Q: What does r2SCAN+rVV10 give for bis(cyclopentadienyl)ruthenium adsorbed on amorphous Al2O3 with 7.2 OH/nm² (1.11 nm² cell) (remark: one patch of a glass that a learned potential made; the slab has a lower form)?
A: The Δμz of the cell on adsorption, with z along the outward normal and positive meaning positive end outward is 0.12 e Å, the zero-point correction to the adsorption energy, ΔE_ZPE is 0.03 eV and the adsorption entropy ΔS_ads at 250 °C and 1 bar, harmonic approximation is -161 J/(mol K).

Q: What does PBEsol on r2SCAN+rVV10 geometries give for a freestanding (101)-oriented HfO2 thin film 4 cation layers thick, cut from the ferroelectric orthorhombic Pca2_1 phase (polar axis c, with 1 × (OH⁻ added on the positive face and H⁺ added on the negative face) per 36 Å² cell) (remark: not checked against measurements; sensitive to the arrangement of H)?
A: The vacuum level of the positively polarized surface relative to the negatively polarized surface is -0.13 eV.

Q: What does ωB97M-V/C-PCM//B3LYP-D4 give for the aqueous cleavage of the Sn-O bond of Sn(OH)3-OSn(OH)3 (a cluster model of SnO2) by HCl (3 further explicit waters, etchant at 1 mol/L, its parts already together, a path on which the metal first binds the new group) (remark: this method missed its lab check; includes the metal's uptake of water; the metal may hold too few waters; forms with a further bridge, which can be much lower, were left out)?
A: The Gibbs energy change ΔG for forming the prereaction complex from the separated reactants at 25 °C is -110.1 kJ/mol, the relative Gibbs energy of TS1 (Sn-Cl bond forming and H transfer, 25 °C, separated reactants taken as zero) is -85.5 kJ/mol, the G(intermediate) − G(separated reactants) at 25 °C (bond intact, new non-aqua ligand on the metal) is -147.2 kJ/mol, the G_rel(TS2) at 25 °C (Sn–O bond rupture, isolated reactants = 0) is -104.5 kJ/mol and the G(product complex) − G(separated reactants) at 25 °C is -112.2 kJ/mol.

Task: estimate the HSE06 on r2SCAN geometries result for an O atom (bonded to 1 In, 1 Ga and 2 Zn; 3.50 Å from the defect) at an O vacancy holding two H (charge +2; as one H on metal and a hydroxyl; the missing O was bonded to 2 In, 1 Ga and 1 Zn; nearest metals Ga at 2.0 Å, In at 2.2 Å, Zn at 2.5 Å, In at 2.5 Å and Zn at 3.2 Å) in amorphous InGaZnO4 (remark: such values missed their lab check; a learned potential made the glass).
Answer: NQCC C_Q for ¹⁷O 1.51 MHz

Q: What does rev-vdW-DF2 on r2SCAN+rVV10 geometries give for one Ar atom in hydrogenated amorphous silicon carbon nitride (SiCN:H) with 39 at.% H (model composition Si36N22C28H54) (at one cell's bottleneck, centred 1.81 Å from the nearest atom of the undisturbed glass, closest contact Ar to H 2.62 Å) (remark: not checked against measurements; the glass is a bond-switching model)?
A: The permeation activation energy EP (maximum along the most favorable pathway through the glass, measured from the free gas) is 0.24 eV and the diffusion barrier (highest point on the lowest-barrier path through the glass, relative to the lowest-energy site) is 0.48 eV.

Q: What does r2SCAN give for Mg-site Hf in MgO (magnesium oxide) (charge +2, atom: Mg with 6 O at 2.04 to 2.17 Å, 3.1 Å from the defect)?
A: The ground-state q_Bader(Mg) is 1.67 e and the change in Mg Bader charge relative to the perfect crystal is 0.00 e.

Q: What does rev-vdW-DF2//r2SCAN+rVV10 give for the reaction Hacac → acac* + H* (by O-H scission; Hacac = acetylacetone (enol)) on clean (111) surface of platinum (1.07 nm² cell) (remark: r2SCAN+rVV10 missed its lab check on barriers; its electronic state is in doubt)?
A: The barrier height measured from the adsorbed state is 0.67 eV and the apparent activation energy relative to the separated reactants is -0.43 eV.

Task: estimate the r2SCAN + T-matrix and Boltzmann transport result for Ga on Si's site in zinc-blende GeSi (F-43m) (ordered model, charge -1, no free-carrier scattering) (remark: this method missed its lab check on dopants that give free carriers; the real, disordered material conducts heat much less well).
Answer: lattice heat conductivity for 1 × 10¹⁷ defects per cubic centimetre at 300 K 128 W/m-K, lattice thermal conductivity at 300 K for a defect concentration of 1 × 10¹⁸ cm⁻³ 126 W/m-K, lattice thermal conductivity κl (300 K, 1e19 defects/cm³) 114 W/m-K, lattice thermal conductivity κL (300 K, 1e20 defects/cm³) 72.6 W/m-K and κ_lat(300 K) at a defect concentration of 1×10²¹ cm⁻³ 31.7 W/m-K

Task: estimate the r2SCAN+rVV10//rev-vdW-DF2 result for the reaction Ru(acac)* + O* → Ru* + CH3C(O)2CHC(CH3)O* on Ru(10-15) (acac: acetylacetonate) (remark: this method puts whole depositions too far uphill).
Answer: energy change of the surface reaction, each species adsorbed on its own 0.76 eV

Task: estimate the LAK on r2SCAN geometries result for the Ia-3 phase of In2O3 in which thallium substitutes for 6.25% of the indium atoms (1.9×10²¹ dopants per cm³) (periodic array of neutral dopants, site beside 6 O, at the undoped r2SCAN lattice, site symmetry 2, no spin-orbit coupling) (remark: not checked against measurements; another form is close in energy, and other methods may prefer it).
Answer: number of delocalized host-band carriers per dopant atom 0.00

Q: What does B2GP-PLYP-D3(BJ)//ωB97X-D3(BJ) give for the gas-phase dissociative electron attachment e⁻ + Ru(CO)4(NCMe) → Ru(CO)4⁻ + MeCN (NCMe: acetonitrile) (remark: not checked against measurements)?
A: The thermochemical onset at 0 K is -1.03 eV.

Task: estimate the r2SCAN-D4//ωB97X-D3(BJ) result for the reactant complex of the gas-phase reaction Zr(N(CH3)2)4 + SiH3OH → Zr(N(CH3)2)3(OSiH3) + HN(CH3)2 (singlet; second reactant: a molecular model of a lone silanol, in its smallest model; surface modeled: silica) (remark: not checked against measurements).
Answer: H − H(separated reactants) at 298 K -63.6 kJ/mol